Within r²SCAN, AlZr₆N₄ [#63] is found to have a field gradient Vzz (Al) of 1.71 ×10²¹ V/m², a field gradient's asymmetry (Al) of 0.02, a quadrupole coupling size (Al) of 6.08 MHz and a highest NQR line (Al) of 1.82 MHz.
Within r²SCAN, TaAl4 [I4/m] is found to have a field gradient Vzz (Ta) of 13.4 ×10²¹ V/m², a field gradient's asymmetry (Ta) of 0.00, a quadrupole coupling size (Ta) of 1026 MHz, a highest NQR line (Ta) of 220 MHz, a field gradient Vzz (Al) of 2.53 ×10²¹ V/m² and a field gradient's asymmetry (Al) of 0.77.
Within r²SCAN, CaPt₈P₂ [#12] is found to have a field gradient Vzz (Ca) of -1.74 ×10²¹ V/m², a field gradient's asymmetry (Ca) of 0.72, a quadrupole coupling size (Ca) of 1.71 MHz, a highest NQR line (Ca) of 0.347 MHz, a field gradient Vzz (P) of -2.96 ×10²¹ V/m² and a field gradient's asymmetry (P) of 0.84.
Ca₃Ni₂Sn₂ [#57] was studied in r²SCAN, where its field gradient Vzz (Ni) equals 3.55 ×10²¹ V/m², its field gradient's asymmetry (Ni) equals 0.62, its quadrupole coupling size (Ni) equals 13.9 MHz and its highest NQR line (Ni) equals 7.40 MHz.
Y₃MgC₄ [#71] was studied in r²SCAN, where its field gradient Vzz (Mg) equals -1.23 ×10²¹ V/m², its field gradient's asymmetry (Mg) equals 0.47, its quadrupole coupling size (Mg) equals 5.90 MHz, its highest NQR line (Mg) equals 1.70 MHz, its field gradient Vzz (C) equals -2.02 ×10²¹ V/m² and its field gradient's asymmetry (C) equals 0.38.
Within r2SCAN+rVV10, Cs2Na2NpTe4 [C2/m] is found to have a field gradient Vzz (Cs) of -2.17 ×10²¹ V/m², a field gradient's asymmetry (Cs) of 0.77, a quadrupole coupling size (Cs) of 0.180 MHz, a highest NQR line (Cs) of 0.036 MHz, a field gradient Vzz (Na) of 0.22 ×10²¹ V/m² and a field gradient's asymmetry (Na) of 0.07.
Within r2SCAN+rVV10, PuIBr [#12] is found to have a field gradient Vzz (I) of 4.79 ×10²¹ V/m², a field gradient's asymmetry (I) of 0.50, a quadrupole coupling size (I) of 79.7 MHz, a highest NQR line (I) of 22.9 MHz, a field gradient Vzz (Br) of 2.16 ×10²¹ V/m² and a field gradient's asymmetry (Br) of 0.79.
Within r²SCAN, Cu2Ag7 [I4/mmm] is found to have a field gradient Vzz (Cu) of 0.26 ×10²¹ V/m², a field gradient's asymmetry (Cu) of 0.00, a quadrupole coupling size (Cu) of 1.41 MHz and a highest NQR line (Cu) of 0.703 MHz.
MgInMoF₆ [#163] was studied in r2SCAN+U, where its field gradient Vzz (Mg) equals 0.53 ×10²¹ V/m², its field gradient's asymmetry (Mg) equals 0.00, its quadrupole coupling size (Mg) equals 2.56 MHz, its highest NQR line (Mg) equals 0.767 MHz, its field gradient Vzz (In) equals -2.66 ×10²¹ V/m² and its field gradient's asymmetry (In) equals 0.00.
Within r2SCAN+U, CeMn2Ge4O12 [P4/nbm] is found to have a field gradient Vzz (Mn) of 7.49 ×10²¹ V/m², a field gradient's asymmetry (Mn) of 0.12, a quadrupole coupling size (Mn) of 59.8 MHz, a highest NQR line (Mn) of 17.9 MHz, a field gradient Vzz (Ge) of -7.79 ×10²¹ V/m² and a field gradient's asymmetry (Ge) of 0.33.
Within r2SCAN+rVV10, NbNiSe₃ [#11] is found to have a field gradient Vzz (Ni) of -2.81 ×10²¹ V/m², a field gradient's asymmetry (Ni) of 0.02, a quadrupole coupling size (Ni) of 11.0 MHz, a highest NQR line (Ni) of 5.51 MHz, a field gradient Vzz (Nb) of 6.08 ×10²¹ V/m² and a field gradient's asymmetry (Nb) of 0.38.
Within r²SCAN, TiPd₉Al₂ [#123] is found to have a field gradient Vzz (Ti) of -0.16 ×10²¹ V/m², a field gradient's asymmetry (Ti) of 0.00, a quadrupole coupling size (Ti) of 0.985 MHz, a highest NQR line (Ti) of 0.211 MHz, a field gradient Vzz (Al) of 0.05 ×10²¹ V/m² and a field gradient's asymmetry (Al) of 0.00.
Within r²SCAN, Y₅RuIn₄ [#123] is found to have a field gradient Vzz (Ru) of 5.11 ×10²¹ V/m², a field gradient's asymmetry (Ru) of 0.00, a quadrupole coupling size (Ru) of 56.9 MHz and a highest NQR line (Ru) of 17.1 MHz.
La₂PdSn [#38] was studied in r²SCAN, where its field gradient Vzz (Pd) equals 11.3 ×10²¹ V/m², its field gradient's asymmetry (Pd) equals 0.14, its quadrupole coupling size (Pd) equals 180 MHz, its highest NQR line (Pd) equals 53.9 MHz, its field gradient Vzz (Sn) equals 6.11 ×10²¹ V/m² and its field gradient's asymmetry (Sn) equals 0.96.
Within r2SCAN+rVV10, Cs3Tl3CaCl8 [R-3m] is found to have a field gradient Vzz (Ca) of 0.27 ×10²¹ V/m², a field gradient's asymmetry (Ca) of 0.00, a quadrupole coupling size (Ca) of 0.265 MHz and a highest NQR line (Ca) of 0.057 MHz.
LiAl2(OH)6Br [P63/mcm] was studied in r2SCAN+rVV10, where its field gradient Vzz (H) equals 4.04 ×10²¹ V/m², its field gradient's asymmetry (H) equals 0.05, its quadrupole coupling size (H) equals 0.279 MHz, its highest NQR line (H) equals 0.213 MHz, its field gradient Vzz (Br) equals -0.29 ×10²¹ V/m² and its field gradient's asymmetry (Br) equals 0.00.